r²SCAN+rVV10 gives a freestanding (001)-oriented rutile TiO2 (P42/mnm) film 3 cation layers thick (both faces clean, not allowed to lower its symmetry) (remark: not checked against measurements; these methods wrongly put other TiO2 phases below rutile; keeps its phase only while its symmetry is held) an E − E_bulk(rutile, P42/mnm) of 2112.0 meV per cation.